r2SCAN gives Co3Bi (I4/mmm) a calculated bandgap energy of 0.0 eV.